Na2CdSiSe4 in I-42m by hybrid DFT (HSE06) => energy of formation -0.88 eV per atom
Au3InAl in P21/m, (010) facet, 8.5-Å-thick slab by DFT (r2SCAN) => work function 4.50 eV
Ti3Cu2Ga in P4/mmm by PET-MAD-S 1.6 (machine-learned potential) => bulk modulus 120 GPa
rubidium nickel tribromide in P63/mmc, (10-10) facet, 18.8-Å-thick slab by PBEsol+DMFT (remark: not the ground state) => largest lasting moment of a d shell in the paramagnet 1.880 μB, largest instantaneous moment of a d shell 1.913 μB
Cs2PaF7 in C2/c, (001) facet, 3.5-Å-thick slab by hybrid DFT (HSE06) => electron affinity 2.22 eV
NbPtGe in P21/m, (010) facet, 3.9-Å-thick slab by HSE03 (remark: doubtful: it includes the strain energy of another functional's geometry) => surface energy 1.78 J/m²
CsMgZn3As3 in Pmm2 by DFT (r2SCAN) => lattice constant a 4.197 Å, lattice constant b 4.283 Å, lattice constant c 10.72 Å, density 4.981 g/cm³, mean distance to the nearest neighbour 2.688 Å, mean distance from As to its 4 nearest neighbours 2.565 Å
Y3Sc2In2N7 in R3m, Ca_{Y} center (site 1 of 3), substitution level 1/9 by hybrid DFT (HSE06) => computed widest gap near the Fermi level 1.967 eV, computed gap between filled and empty levels 0.000 eV
TaCuGe in Pnma, (001) surface, 7.4 Å film by DFT (PBEsol) => work function 4.28 eV
CsAsF4 in C2 by HSEsol+SOC => computed smallest direct gap 6.241 eV
Cs2SrSnGeSe4 in Cm by PBEsol+D3(BJ) (remark: doubtful: it includes the strain energy of another functional's geometry) => energy of mixing from Cs2SrSn2Se4 and Cs2SrGe2Se4 in the C2/m structure -4.788 meV/atom
Y2Ni3 in Cmce by DFT (LDA) (remark: doubtful: it includes the strain energy of another functional's geometry) => energy of formation -0.43 eV per atom